| Compound | Space group | System | Theory | Remark | Result | observed |
|---|---|---|---|---|---|---|
| In32SiP31 | P-43m | - | r2SCAN+rVV10 | - | bulk modulus K 70 GPa | - |
| rhombohedral HgCdTeS | R3m | interstitial mercury (Hg_i) | a hydrogen-like model (on r2SCAN+rVV10's band mass) | a hydrogen-like estimate | HSE06 donor charge transition level below the conduction band minimum 0.01 eV; deepest defect level from the nearest band edge (HSE06) 0.03 eV | - |
| NaGaGeSe4 | I-4 | - | r2SCAN+rVV10 | - | density 4.30 g/cm^3; E_hull (compound itself excluded from the hull) 15 meV per atom; cohesive energy (E_coh) 3.42 eV atom⁻¹ | - |
| monoclinic La2Zn2O5 | C2/c | - | HSE06 hybrid DFT | - | calculated band gap 4.1 eV | - |
| tetragonal TlCu4S3(102) | P4/mmm | - | DFT (PBEsol) | - | surface formation energy 0.3 J/m^2 | - |
| hexagonal Zr5CdBi3(10-10) | P63/mcm | - | RPBE | - | RPBE adsorption energy of CO -2.109 eV | - |
| monoclinic SnSi2O6 | C2/c | - | r2SCAN meta-GGA | - | density 4.12 g/cm^3; E_hull (compound itself excluded from the hull) 52 meV per atom; cohesive energy (E_coh) 5.88 eV atom⁻¹ | - |
| tetragonal Ag2CdSnTe4 | I-42m | - | HSE06 with spin-orbit coupling where it matters, at 300 K | - | density of states effective mass of holes calculated with the HSE06 hybrid functional 0.38 m0 | - |
| Li2Sn(OH)6 | P21/c | - | HSE06 hybrid DFT | - | calculated minimum direct energy gap 5.95 eV; calculated E_g^SOC 5.95 eV; density 3.03 g/cm^3; E_hull (compound itself excluded from the hull) -6 meV per atom | - |
| hexagonal Pt3In2(0001) | P63/mmc | - | PET-MAD, on structures that it relaxed and DFT didn't | on (0001), next to Pt | E_a(H2(g) dissociative adsorption, MLIP//MLIP) 0.20 eV; E_TS for H2 dissociation (relaxed and evaluated with an ML potential) 0.20 eV; MLIP energy of adjacent coadsorbed H2 fragments (MLIP-relaxed structures) -0.53 eV | - |
| NiSe | P42/m | - | r2SCAN+rVV10 | - | density 6.82 g/cm^3; E_hull (compound itself excluded from the hull) 124 meV per atom; cohesive energy (E_coh) 4.04 eV atom⁻¹; density of states at the Fermi energy 0.11 per eV per atom | NiSe (mäkinenite (γ), R3m): density = 7.22 g/cm³ (calculated from X-ray cell); NiSe (phase not stated): cohesive energy = 728 kJ/mol (heats of formation) |
| tetragonal Pd3Cu(213) | I4/mmm | - | r2SCAN meta-GGA | - | vacuum work function 5.0 eV | - |
| Ca6MoO8 | Fm-3m | - | HSE06 hybrid DFT | - | calculated band gap 1.8 eV | - |
| tetragonal Zr4Cu3 | I4/mmm | - | r2SCAN meta-GGA | - | average volume per atom 18 Å^3/atom | - |
| L12 NbZn3 | Pm-3m | (311) surface | r2SCAN+rVV10 | - | vacuum work function 4.1 eV | - |
| monoclinic La24BiIn7O48 | Cm | - | HSEsol | - | calculated band gap 3.4 eV | - |
| Rb3Na(O2)4 | I-42m | - | r2SCAN+rVV10 | - | average volume per atom 18 Å^3/atom | - |
| rhombohedral CaSiF6 (calcium hexafluorosilicate) | R-3 | - | G0W0 from r2SCAN | - | calculated minimum direct band gap (G0W0+SOC) 13.42 eV; calculated difference between the direct and fundamental band gaps (G0W0+SOC) 0.14 eV | - |
| ScAsTe | Pnma | - | optB86b-vdW | - | average volume per atom 22 Å^3/atom | - |
| hexagonal La10Si8O3 | P6/mmm | - | r2SCAN meta-GGA | - | bulk modulus K 84 GPa | - |
| trigonal K3BiAs6Se12 | P-3 | - | r2SCAN meta-GGA | - | shear modulus G 9 GPa; Young's modulus of elasticity 23 GPa | - |
| rhombohedral Zr3NbC4 | R-3m | - | r2SCAN meta-GGA | - | bulk modulus K 250 GPa | - |
| Y24Cu7TiO48 | P1 | - | r2SCAN+U | - | bulk modulus K 147 GPa | - |
| rhombohedral Hf2Mn3Ni(20-25) | R-3m | - | r2SCAN meta-GGA | - | surface formation energy 2.3 J/m^2 | - |